Calculated properties

compound, system, method, remark, 0/-1 trap level above the silicon valence band edge [eV]
interstitial H near the interface of Hf0.5Zr0.5O2/SiO2 on Si(001), "6.5 Å into the Si from interface 1, the upper (001) face of Si against SiO2, bonded to 2 Si at charge +1, bonded to 1 Si at charge -1", TASK, one site in one model; a metastable level in HSE06; the same calculation in HSE06 missed its lab check, 0.61